Crystal; Space group; System; Theory; Remark; Result
B2 Cs2 O6 Zr1; R-3m, No. 166; -; HSE06; -; calculated band gap 5.2 eV
Mn2V3O8; P63mc; -; r2SCAN+U; -; net magnetic moment μ 1.0 μ_B/atom
B1 Se2 Ta2; R-3m, No. 166; -; r2SCAN+rVV10; -; calculated band gap 0.0 eV
As2 In1 K2 Na1; Ibam, No. 72; temperature: 300, doping: 20; r2SCAN; -; "Fermi surface complexity factor at 300 K for an electron concentration of 10²⁰ cm⁻³ 1.0; ratio of the maximum n-type power factor along the best axis to the worst-axis power factor at the same carrier concentration and 300 K 1.1; complexity factor Nv*K* at a hole doping level of 10²⁰ cm⁻³ and T = 300 K 1.3; p-type power factor anisotropy at 300 K (best-axis peak over worst-axis value at the same doping) 49.1"
Ba₂Fe₂O₅ (dibarium ferrite); Pmma, No. 51; -; r2SCAN; -; net magnetic moment μ 0.0 μ_B/atom
Ba5 Ni5 O14; P-3m1, No. 164; -; r2SCAN+U; the magnetic order is undecided; net magnetic moment μ 0.0 μ_B/atom
Mn2 Mo2 O11 Sr4; P1, No. 1; -; r2SCAN+U; -; "density 5.24 g/cc; ΔE vs. competing phases 87 meV per atom"
SrCd(CO3)2; R-3; -; r2SCAN; -; volume per atom 13 Å^3/atom